Simulation summary

Q: What does PBEsol give for Ni2HfSi2 [I4/mmm]?
A: The minimum eigenvalue of the electron-phonon resistivity tensor ρe-ph at room temperature is 8.41 μΩ·cm, the ratio of the largest to the smallest principal resistivity is 1.80 and the resistivity of a square wire of width 8 nm at room temperature is 16.4 μΩ·cm.

Q: What does r2SCAN give for PaCO [C2/m]?
A: The formation energy from the elements is -2.15 eV per atom.

Task: estimate the r2SCAN result for Pb2Si5N8 [Pmn21].
Answer: net magnetic moment μ 0.00 μ_B/atom

Q: What does r2SCAN+rVV10 give for MgTl2Cl4 [I4/mmm]?
A: The formation energy from the elements is -1.65 eV per atom.